{"formula": "LiAl2RuO6", "sg": "R3", "xc": "DFT-r2SCAN", "max. atomic moment [μB]": 1.52, "μ_0M_s [T]": 0.00, "energy of the lowest non-ferromagnetic order relative to the ferromagnetic state [meV per magnetic atom]": -19}
{"formula": "KSr2ClF4", "sg": "P4mm", "xc": "DFT-r2SCAN", "E_form [eV/atom]": -3.63}